r²SCAN run on LaSc2Al3 (space group P4/mmm) finished: Sc quadrupolar coupling constant C_Q (absolute value) = 2.19 MHz, highest-frequency Sc NQR line = 0.469 MHz
r2SCAN+U shifted to the HSE06 gap run on Pb2VO(AsO4)2 (space group P2_1/c, No. 14) finished: calculated offset of the absorption onset above the band gap = 1.40 eV, direct absorption onset at α = 10 μm⁻¹ = 4.99 eV, α_dir(589 nm) = 0.00 per μm, limiting efficiency of a 0.5-micrometre-thick solar cell based on the direct absorption spectrum = 1.3 %
r2SCAN+rVV10 run on TbAgTe2 (space group P-421m) finished: heat of formation = -1.08 eV/atom
r²SCAN run on NiPt3 (space group C2/m) finished: interband imaginary permittivity ε″ at 3 eV = 12, interband imaginary permittivity ε″ at 5 eV = 5.0
r²SCAN run on Ti3Ta2NbC6 (space group C2/m, No. 12) finished: electron occupation of the 3d subshell per titanium atom = 2.7, band center ε_3d − E_F of occupied Ti states = -3.74 eV, electron occupation of the 5d subshell per tantalum atom = 3.7, electron occupation of the 4d subshell per niobium atom = 3.9, electron occupation of the 2p subshell per carbon atom = 3.4, band center ε_2p − E_F of occupied C states = -4.12 eV
r²SCAN run on YPd5Ga (space group P4/mmm, No. 123) finished: electron occupation of the 4d subshell per yttrium atom = 2.0, band center ε_4d − E_F of occupied Y states = -2.64 eV, electron occupation of the 4d subshell per palladium atom = 9.3, band center ε_4d − E_F of occupied Pd states = -2.54 eV, electron occupation of the 4s subshell per gallium atom = 1.1, band center ε_4s − E_F of occupied Ga states = -6.96 eV
r2SCAN+rVV10 run on Cs2Sn(NH2)6 (space group P-3, No. 147) finished: C15 = 0.1 GPa
r2SCAN+rVV10 run on K3La3UTe8 (space group R-3m, No. 166) finished: U spin moment magnitude (with SOC) = 2.02 μ_B, total spin mag. moment incl. SO coupling = 1.91 μB per formula unit
r²SCAN run on Sc5TiAs6 (space group C2/m, No. 12) finished: average Bader charge of Sc = 1.65 e, average Bader charge of Ti = 1.57 e, average Bader charge of As = -1.64 e
r²SCAN run on TlCr3V2S8 (space group Cm, No. 8) finished: shortest V–S bond length = 2.33 Å, shortest Cr–S bond length = 2.35 Å, shortest Tl–S bond length = 3.26 Å
r²SCAN run on BaPd6Au6 (space group Immm, No. 71) finished: interband imaginary permittivity ε″ at 3 eV = 11, interband imaginary permittivity ε″ at 5 eV = 5.6
r2SCAN+rVV10 shifted to the HSE06 gap run on GeSF2 (space group Pnna, No. 52) finished: refractive index at 589 nm for light polarized along a = 1.90, n (E ∥ b, λ = 589 nm) = 1.85, real part of the refractive index for E ∥ c at 589 nm = 1.75
HSE06 run on SrZrCl6 (space group R-3) finished: calculated smallest direct gap = 5.01 eV, calculated band gap in the presence of spin-orbit coupling = 4.92 eV
r2SCAN+rVV10 run on Cs2Bi2PuS6 (space group C2/m) finished: Pu spin moment magnitude (with SOC) = 3.82 μ_B
r2SCAN+U run on Sr4V3O10 (space group Immm, No. 71) finished: C11 = 302 GPa, C12 = 87.2 GPa, C13 = 94.7 GPa, C22 = 283 GPa, C23 = 92.3 GPa, C33 = 288 GPa
r²SCAN run on NbV2 (space group P6_3/mmc, No. 194) finished: intraband plasma frequency = 2.42 eV, rms Fermi velocity ⟨v_F²⟩^(1/2) = 1.98 ×10⁵ m/s, resistivity–mean free path product (ρλ) = 18.8 ×10⁻¹⁶ Ω m², lowest free-carrier plasma energy = 2.41 eV, maximum plasma frequency = 2.44 eV, ρ_0λ along the best axis = 18.4 ×10⁻¹⁶ Ω m²
HSE06 run on C22H42Cl4N4Pd (space group C2/m) finished: calculated bandgap = 3.60 eV
r2SCAN+rVV10 run on InAlSe3 (space group P61) finished: ab-plane effective electron mass = 0.58 m_0, effective mass of electrons along the crystallographic c axis = 0.76 m_0
r²SCAN run on NaTlRaO3 (space group C2/c, No. 15) finished: shortest Tl–O bond length = 2.16 Å, shortest Na–O bond length = 2.32 Å, shortest Ra–O bond length = 2.92 Å
r²SCAN run on YbRu2 (space group P63/mmc) finished: heat of formation = -0.19 eV/atom
r2SCAN+rVV10 run on C16H28Cl2N4NiO8 (space group P-1, No. 2) finished: mean N Bader volume = 11.8 Å^3, mean H Bader volume = 6.1 Å^3, mean Ni Bader volume = 12.0 Å^3, mean C Bader volume = 8.2 Å^3, mean O Bader volume = 17.4 Å^3, mean Cl Bader volume = 5.5 Å^3
r2SCAN+rVV10 run on K2PCl5 (space group I4mm) finished: energy above hull (E_hull) = 55 meV/atom, atomisation energy per atom = 3.02 eV/atom, density ρ = 2.20 g/cm3
r2SCAN+rVV10 run on Na3AmBr6 (space group R3, No. 146) finished: energy above hull (E_hull) = 26 meV/atom, atomisation energy per atom = 3.28 eV/atom, density ρ = 4.28 g/cm3, formation energy E_f calculated with spin–orbit coupling (SOC) = -1.798 eV/atom
r²SCAN run on MoPdAu (space group I4mm) finished: intraband plasma frequency = 6.17 eV, rms Fermi velocity ⟨v_F²⟩^(1/2) = 5.93 ×10⁵ m/s, resistivity–mean free path product (ρλ) = 8.15 ×10⁻¹⁶ Ω m², lowest free-carrier plasma energy = 5.64 eV, maximum plasma frequency = 6.42 eV, ρ_0λ along the best axis = 7.45 ×10⁻¹⁶ Ω m²
r²SCAN run on RaMgF4 (space group Cmc2_1, No. 36) finished: electron occupation of the 2p subshell per fluorine atom = 5.8, occupied F 2p band centre relative to the VBM = -1.12 eV
r²SCAN run on Ba4LaTa10O30 (space group Imm2, No. 44) finished: (ρλ)_max (worst transport axis) = 145 ×10⁻¹⁶ Ω m²
r2SCAN+rVV10 run on CH4AgClN2S (space group Pbca, No. 61) finished: EFG tensor eigenvalue V_zz for Ag = 6.57 ×10²¹ V/m², EFG asymmetry parameter η at the Ag site = 0.87, EFG tensor eigenvalue V_zz for C = 2.93 ×10²¹ V/m², EFG asymmetry parameter η at the C site = 0.06, EFG tensor eigenvalue V_zz for S = 19.4 ×10²¹ V/m², EFG asymmetry parameter η at the S site = 0.03
HSE06 run on Ni3Nb(PO4)4 (space group Pm, No. 6) finished: largest absolute integrated magnetization in any Ni atomic sphere = 1.72 μ_B, largest absolute integrated magnetization in any O atomic sphere = 0.22 μ_B
r2SCAN+rVV10 run on Ga(NH3)2Cl3 (space group C2/m, No. 12) finished: energy separation between the two highest valence bands = 0.46 eV
r²SCAN run on LiSr2Nb3O10 (space group C2, No. 5) finished: hole mass along the a-axis = 2.5 m_0, m*_h,b = 2.5 m_0
r²SCAN run on CaCu4Sb2 (space group R-3m, No. 166) finished: interband imaginary permittivity ε″ at 3 eV = 15, interband imaginary permittivity ε″ at 5 eV = 7.9
r²SCAN run on BaIr2Ge2 (space group Fddd, No. 70) finished: total DOS at the Fermi energy calculated with SOC = 0.44 per eV per atom